[harmonic transition-state theory on r2SCAN+rVV10//rev-vdW-DF2] elementary step CH3N* → CH3* + N* at the Al/Ni-terminated (110) surface of NiAl (remark: the same calculation in rev-vdW-DF2 missed its lab check on barriers): log10 of the forward rate constant in s⁻¹ at 200 °C = -6.6, log10 of the forward rate constant in s⁻¹ at 300 °C = -3.1, log10 of the forward rate constant in s⁻¹ at 400 °C = -0.6, log10 of the reverse rate coefficient in s⁻¹ per surface site at 300 °C, for unit coverages of the reacting species = -0.1
[LAK + Boltzmann transport with a constant mean free path] HfBeSi (P63/mmc), r2SCAN structure (remark: not checked against measurements): orbital contribution to the transverse MR ratio (3-axis avg., B·λ = 100 T·nm) = 9.3 %, orbital contribution to the transverse MR ratio (3-axis avg., B·λ = 1000 T·nm) = 170 %, orbital LMR at B × MFP = 100 T nm (mean of three axes) = 6.2 %, orbital LMR at B × MFP = 1000 T nm (mean of three axes) = 64 %
[rev-vdW-DF2] reaction SiH3SiHSiH3* → SiH3SiH* + SiH3* on Si-terminated PtSi(011) (axes b < a < c) (remark: this method missed its lab check; an earlier saddle may be higher): E_a from the adsorbed reactant = 0.68 eV
[rev-vdW-DF2] AlH3(N(CH3)3) on the Al/Rh-terminated RhAl(110) surface: shortest interfacial Al–Rh bond, adsorbate Al to surface Rh = 2.52 Å, shortest bond from adsorbate Al to surface Al = 2.89 Å, shortest interfacial H–Rh bond, adsorbate H to surface Rh = 1.66 Å, Al–N bond distance in the adsorbate = 2.08 Å, C–N bond distance in the adsorbate = 1.49 Å, length of the longest Al-H bond within the adsorbed species = 1.94 Å
[HSE06 on r2SCAN geometries] a-InGaZnO4, In atom (bonded to 5 O; 2.91 Å from the defect) at interstitial H (charge -1; as a hydroxyl; nearest metals Zn at 2.4 Å, Ga at 2.6 Å, In at 2.6 Å, In at 2.9 Å and Zn at 3.2 Å) (remark: such values missed their lab check, which had only other elements; a learned potential made the glass; it may ionize in a larger cell; metals trap two of the electrons, and in HSE06 such forms are almost never as stable as charge +1; includes a lasting rearrangement of the glass): nuclear quadrupole interaction constant C_Q(¹¹⁵In) = 269 MHz
[PBE0-D3(BJ)//ωB97X-D3(BJ)] gas-phase dissociation Hf(vinyl)Cl3 → Hf(vinyl)Cl2 + Cl (remark: not checked against measurements): bond dissociation energy D_0 = 5.20 eV
[ωB97X-D3(BJ)] gaseous MgH(iPr)⁻, doublet, anion of: hydrido(isopropyl)magnesium: centre-to-ligand Mg–H distance = 1.790 Å, centre-to-ligand Mg–C distance = 2.168 Å, C–Mg–H angle = 120 degrees
[r²SCAN] polar orthorhombic (Pca21) Hf0.5Zr0.5O2 with Lu on 3.12% of the cation sites and Ta on 3.12% of the cation sites, stress-free, one quasi-random Hf15Zr15LuTaO64 cell: mean static dielectric constant at fixed strain = 23.8, long-axis (a) static dielectric constant, strain-clamped = 20.7, ε_b at fixed strain (static) = 26.0, polar-axis (c) static dielectric constant, strain-clamped = 24.7
[HISS] N dangling-bond defect (two Si back bonds) near the nitrogen-incorporated SiO2/Si(110) interface, 0.3 Å into the amorphous SiO2 from interface 2, total charge +1, reaction: N-H → bare N + H in a nearby bond (remark: one path at one site in one model; a carrier stays in the bands, so the reacting atoms have another charge; not checked against measurements): energy barrier from the initial state to the transition state = 3.48 eV, reverse energy barrier = 1.18 eV, energy change of the reaction (products minus reactants) = 2.30 eV
[RPBE//r2SCAN+rVV10] initially bare wurtzite ZnO(10-10), after replacing 0.7 O per nm² by 2 F each, 1.34 nm² cell: modification-induced vacuum level shift, measured against the potential deep inside the slab = 0.23 eV
[r²SCAN] Ti2Ni-type Hf2Rh: a = 12.305 Å [experimental value: a = 12.3 Å (Ti2Ni type, X-ray diffraction)]
[DD-PBE0 on HSE06 geometries] Si2N2O (Cmc21), O on N's site next to interstitial H, charge +1, spin 1/2, about C1 symmetry, nucleus: O with 2 Si at 1.62 to 1.63 Å, 2.81 Å from the atom with the most spin (remark: this charge is never the stable one): isotropic ¹⁷O hyperfine constant A_iso = -0.34 MHz, ¹⁷O dipolar hyperfine coupling T (A∥ = a_iso + 2T) = -1.05 MHz, ¹⁷O quadrupole coupling constant = -5.41 MHz, N↑ − N↓ in the atom's Voronoi cell = 0.005 electrons